Simulation summary

With r2SCAN+rVV10 on rev-vdW-DF2 geometries, we obtain for an ordered monolayer of the aminosilane C6H17NSi (O-H* + R-SiMe2(NMe2) → O-SiMe2R* + HNMe2, R = ethyl) on 4H-SiC(0001), with one OH on each top Si atom (3.05 molecules per nm², 1 per cell) (remark: not checked against measurements; on the hexagonally stacked one of this polytype's two terraces) a SAM formation energy per molecule vs the unfunctionalized surface and gas-phase precursor (negative if exothermic) of -0.53 eV.
With r2SCAN+rVV10 on rev-vdW-DF2 geometries, we obtain for an ordered monolayer of the carboxylic acid C12H22O2 (R-COOH → RCOO* + ½ H2, R = undec-10-enyl) on bare Ta(110) (3.72 molecules per nm², 2 per cell) (remark: not checked against measurements; a carboxylate has bent over, and binds through its carbon too) a SAM formation energy per molecule vs the unfunctionalized surface and gas-phase precursor (negative if exothermic) of -4.71 eV.
Calculations on an ordered monolayer of the phosphonic acid C10H6F17O3P (R-PO(OH)2 → RPO3H* + ½ H2, R = 1H,1H,2H,2H-perfluorodecyl) on bare (110) surface of RuAl (2.66 × 10¹⁴ molecules/cm², 1 per cell) with r2SCAN+rVV10 on rev-vdW-DF2 geometries (remark: not checked against measurements; r2SCAN+rVV10's magnetism here may be an artefact) yield a SAM formation energy per molecule vs the unfunctionalized surface and gas-phase precursor (negative if exothermic) of -2.55 eV and a φ (uncoated substrate) of 4.81 eV.
With rev-vdW-DF2, we obtain for an ordered monolayer of the thiol C12H23F3S (R-SH → RS* + ½ H2, R = 12,12,12-trifluorododecyl) on clean iridium (111) surface (3.14 × 10¹⁴ molecules/cm², 1 per cell) (remark: not checked against measurements; a thicker slab probably binds a little more strongly) a SAM formation energy per molecule vs the unfunctionalized surface and gas-phase precursor (negative if exothermic) of -2.82 eV and an areal reaction energy ΔE/A (uncoated surface and gas as reference, ΔE < 0 favorable) of -8.9 eV/nm².
Calculations on an ordered monolayer of the carboxylic acid C12H22O2 (R-COOH → RCOO* + ½ H2, R = undec-10-enyl) on bare (100) surface of TiN (4.48 × 10¹⁴ molecules/cm², 2 per cell) with r2SCAN+rVV10 on rev-vdW-DF2 geometries (remark: not checked against measurements) yield a SAM formation energy per molecule vs the unfunctionalized surface and gas-phase precursor (negative if exothermic) of -3.40 eV and a φ (uncoated substrate) of 2.78 eV.
Calculations on an ordered monolayer of the amine C10H6F17N (R-NH2 → RNH2*, R = 1H,1H,2H,2H-perfluorodecyl) on bare monoclinic ZrO2(001) (1.86 molecules per nm², 1 per cell) with optB88-vdW on rev-vdW-DF2 geometries (remark: not checked against measurements; the surface may rebuild to a lower form) yield a SAM formation energy per molecule vs the unfunctionalized surface and gas-phase precursor (negative if exothermic) of -2.51 eV.
Calculations on an ordered monolayer of the carboxylic acid C12H25NO2 (R-COOH → RCOO* + ½ H2, R = 11-aminoundecyl) on bare Mo(110) (4.77 molecules per nm², 1 per cell) with r2SCAN+rVV10 on rev-vdW-DF2 geometries (remark: not checked against measurements; a carboxylate has bent over, and binds through its carbon too) yield a SAM formation energy per molecule vs the unfunctionalized surface and gas-phase precursor (negative if exothermic) of -3.45 eV.
Calculations on an ordered monolayer of the alkene C13H27N (Si-H* + R-CH=CH2 → Si-CH2CH2R*, R = 11-aminoundecyl) on Si(111), with one H on each top Si atom (3.13 molecules per nm², 2 per cell) with BEEF-vdW on rev-vdW-DF2 geometries (remark: not checked against measurements) yield a SAM formation energy per molecule vs the unfunctionalized surface and gas-phase precursor (negative if exothermic) of -1.87 eV.
Calculations on an ordered monolayer of the phosphonic acid C8H19O3P (R-PO(OH)2 → RPO3H* + H*, R = octyl, H* on a surface anion) on pristine (0001) surface of hexagonal La2O3 (3.74 × 10¹⁴ molecules/cm², 2 per cell) with rev-vdW-DF2 (remark: not checked against measurements; protons moved, so the layer isn't quite the equation's product; includes a rearrangement of the surface) yield a SAM formation energy per molecule vs the unfunctionalized surface and gas-phase precursor (negative if exothermic) of -4.07 eV and an areal reaction energy ΔE/A (uncoated surface and gas as reference, ΔE < 0 favorable) of -15.2 eV/nm².
With optB88-vdW on rev-vdW-DF2 geometries, we obtain for an ordered monolayer of the sulfonic acid C4H10O3S (R-SO3H → RSO3* + H*, R = butyl, H* on a surface anion) on bare tetragonal SrTiO3(001), SrO-ended (3.3 × 10¹⁴ molecules/cm², 1 per cell) (remark: not checked against measurements) a SAM formation energy per molecule vs the unfunctionalized surface and gas-phase precursor (negative if exothermic) of -3.45 eV.
Calculations on an ordered monolayer of the thiol C6HF5S (R-SH → RS* + H*, R = pentafluorophenyl, H* on a surface anion) on (001) face of bare monoclinic HfO2 (2.53 × 10¹⁴ molecules/cm², 2 per cell) with rev-vdW-DF2 (remark: not checked against measurements; the surface may rebuild to a lower form; includes a rearrangement of the surface) yield a SAM formation energy per molecule vs the unfunctionalized surface and gas-phase precursor (negative if exothermic) of -1.92 eV and an areal reaction energy ΔE/A (uncoated surface and gas as reference, ΔE < 0 favorable) of -4.9 eV/nm².
Calculations on an ordered monolayer of the carboxylic acid C12H22O2 (R-COOH → RCOO* + H*, R = undec-10-enyl, H* on a surface anion) on bare (10-10) surface of AlN (4.32 × 10¹⁴ molecules/cm², 2 per cell) with BEEF-vdW on rev-vdW-DF2 geometries (remark: not checked against measurements) yield a SAM formation energy per molecule vs the unfunctionalized surface and gas-phase precursor (negative if exothermic) of -4.56 eV.
With r2SCAN+rVV10 on rev-vdW-DF2 geometries, we obtain for an ordered monolayer of the carboxylic acid C12H25NO2 (R-COOH → RCOO* + H*, R = 11-aminoundecyl, H* on a surface anion) on clean rutile SnO2 (110) surface (2.33 × 10¹⁴ molecules/cm², 1 per cell) (remark: not checked against measurements; sensitive to the slab's thickness) a SAM formation energy per molecule vs the unfunctionalized surface and gas-phase precursor (negative if exothermic) of -3.81 eV.
Calculations on an ordered monolayer of the phosphonic acid C2H7O3P (R-PO(OH)2 → RPO3H* + ½ H2, R = ethyl) on bare Al(111) (4.84 molecules per nm², 1 per cell) with rev-vdW-DF2 (remark: not checked against measurements; a thicker slab binds a little more weakly) yield a SAM formation energy per molecule vs the unfunctionalized surface and gas-phase precursor (negative if exothermic) of -2.52 eV and an areal reaction energy ΔE/A (uncoated surface and gas as reference, ΔE < 0 favorable) of -12.2 eV/nm².
With optB88-vdW on rev-vdW-DF2 geometries, we obtain for an ordered monolayer of the thiol C12H26S (R-SH → RS* + ½ H2, R = dodecyl) on clean Ta-terminated θ-TaN(0001) (3.84 × 10¹⁴ molecules/cm², 2 per cell) (remark: not checked against measurements; the uncoated surface has a lower, rebuilt form) a SAM formation energy per molecule vs the unfunctionalized surface and gas-phase precursor (negative if exothermic) of -4.21 eV.
With BEEF-vdW on rev-vdW-DF2 geometries, we obtain for an ordered monolayer of the thiol C10H5F17S (R-SH → RS* + ½ H2, R = 1H,1H,2H,2H-perfluorodecyl) on bare Nb(110) (2.61 molecules per nm², 1 per cell) (remark: not checked against measurements) a SAM formation energy per molecule vs the unfunctionalized surface and gas-phase precursor (negative if exothermic) of -3.21 eV and a φ (uncoated substrate) of 4.69 eV.